DFT results

| Compound | Symmetry | System | Theory | Remark | Result |
|---|---|---|---|---|---|
| CdI2-type SiS2 | P-3m1 | - | HSE06+D3 | - | computed smallest direct gap 2.920 eV |
| Mo3TiS5Se3 | P3m1 | - | optB86b-vdW | - | computed band gap 0.00 eV |
| GaSiSb | P-3m1 | with the lattice vectors of GaGeSb | DFT-PBEsol | without LO-TO splitting | highest zone-center phonon 380 cm⁻¹ |
| BiAlZn2O6 | R3 | -3% biaxial strain parallel to (11-20), zero out-of-plane strain | DFT-PBEsol | without LO-TO splitting | highest zone-center phonon 662 cm⁻¹ |
| FePtO3 | R-3 | - | CHGNet 0.3.0 (machine-learned potential) | not the ground state | shear modulus (Hill average) 49.36 GPa; Young's modulus (Hill average) 134.3 GPa; Poisson's ratio (Hill average) 0.360; longitudinal speed of sound in a polycrystal 5.085 km/s; transverse speed of sound in a polycrystal 2.375 km/s; elastic Debye temperature 354.3 K |
| ZnMg3SeTe3 | Cm | - | HSEsol | - | computed band gap 2.44 eV |
| Ba2NF | R-3m | P = 4 GPa | PET-OMAD-S (machine-learned potential) | - | volume 20.9 Å³ per atom |
| Y3MgN | Pm-3m | - | DFT (LDA) | - | Poisson's ratio (Hill average) 0.234; longitudinal speed of sound in a polycrystal 5.738 km/s; transverse speed of sound in a polycrystal 3.379 km/s; elastic Debye temperature 400.0 K |
| InAl2PAs2 | Imm2 | at 1 GPa | GFN1-xTB (tight binding) | - | volume 22.5 Å³ per atom |
| HgTa8 | I4/mmm | - | DFT-PBEsol | without LO-TO splitting | highest zone-center phonon 183 cm⁻¹ |
| ZnSiN2 | R-3m | uniaxial strain ∥ [0001]: +1% | WC | - | computed band gap 2.22 eV |
| ordered Ba0.5Sr0.5Ga | P4/mmm | - | rSCAN | doubtful: it includes the strain energy of another functional's geometry | formation energy -0.36 eV per atom |
| Y2In2Se5S | Cm | -3% uniaxial strain along [001] | r2SCAN+D3(BJ) | - | computed band gap 0.78 eV |
| CrNbWN3 | P3m1 | - | DFT-r2SCAN | not the ground state; doubtful | formation energy -0.61 eV per atom |
| MgIn2ZnF6 | Fm-3m | - | GAM | - | volume 14.8 Å³ per atom |
| Zn3BeS4 | P-43m | - | DFT-HSE06 | - | electron effective mass 0.24 electron masses |